Computed values

r2SCAN meta-GGA run on 4H-SiC, Ta_i center, spin-polarized, total moment 1 μB at charge state +4 and 0 μB at charge state +3 (remark: the same atoms are lower as another defect; an unsure charge correction; one charge would lose its carrier to a band; such values missed their lab check) finished: relaxation energy (charge +4, from the geometry of charge +3) = 0.39 eV, Huang Rhys factor (charge +4, from the geometry of charge +3) = 15, effective phonon energy (charge +4, along the +4/+3 configuration coordinate) = 21 meV, relaxation energy (charge +3, from the geometry of charge +4) = 0.46 eV, Huang Rhys factor (charge +3, from the geometry of charge +4) = 16, effective phonon energy (charge +3, along the +4/+3 configuration coordinate) = 24 meV
HISS run on monoclinic HfO2, As_O center, O site with 3 Hf ligands, mean bond length 2.08 Å, net spin moment 0 μB when the charge is +7 and 1 μB when it is +6 (remark: it has rearranged away from the named sites; one charge is never the lowest (negative U); an unsure charge correction; such values missed their lab check) finished: relaxation energy (charge +7, from the geometry of charge +6) = 2.52 eV, relaxation energy (charge +6, from the geometry of charge +7) = 2.48 eV